Computed values

crystal & symmetry & case & theory & remark & result & measured \\
\hline
Co3Pt2Cu3Al8 & Pmm2 & - & LDA (VWN) & - & N(E) within ~0.4 eV of EF 0.413 states/eV per atom; electron spin polarization in an energy window around EF 0.34 %; largest atomic spin magnetic moment 0.307 Bohr magnetons & - \\
wurtzite aluminum arsenide & - & - & GGA-PBEsol & - & theoretical bandgap 1.65 eV & AlAs (cubic, F-43m): band gap 2.16 eV (indirect) \\
Bi2InSbTe6 & No. 6 & nanosheet, 2-layer & PBE+D3(BJ) & - & energy of cleavage 0.46 J/m2 & - \\
CuGa2SiN4 & No. 187 & - & GGA-PBE & - & N(E) within ~0.2 eV of EF 0.169 states/eV per atom & - \\
PtS2 & P-3m1 & P substituting for S, under -0.8% of biaxial strain in the (0001) plane, 1 in 18 & PBE+D3(BJ) & - & theoretical HOMO-LUMO energy gap ΔEHL 0.000 eV & - \\
ZrPbSi3Ge5 & No. 44 & - & r²SCAN & - & E_form 0.21 eV per atom & - \\
ordered Sn0.25Ge0.75 & No. 8 & neutral V_Ge defect (site 8 of 9), 24-atom supercell, Sn-rich conditions & r²SCAN & doubtful: it includes the strain energy of another functional's geometry & formation energy 2.45 eV & - \\
Sc3InN4 & I4/mmm & C substituting for N (next to 2 In and 4 Sc), 12.5% C & GGA-PBEsol & - & theoretical HOMO-LUMO energy gap ΔEHL 0.000 eV & - \\
delta′-NbN & P63/mmc & (10-10) surface, 5.2 Å film & GGA-PBEsol & doubtful: it includes the strain energy of another functional's geometry & surface energy γ 2.48 J/m2 & - \\
3C-SiC & F-43m & P substituting for Si, 1 in 16 & GGA-PBE & - & theoretical widest DOS gap near the Fermi level EF 1.369 eV; theoretical HOMO-LUMO energy gap ΔEHL 0.000 eV & undoped SiC (3C, F-43m): band gap 2.39 eV (298 K) \\
W4Mo & R-3m & (0001) surface, 13.6 Å film & AM05 & - & N(E) within ~0.2 eV of EF 0.561 states/eV per atom & - \\
ordered Ta0.5Nb0.5N (1 0 0) surface & No. 44 & t_film = 7.3 Å & PET-MAD-S 1.6 (machine-learned potential) & - & surface energy γ 3.39 J/m2 & - \\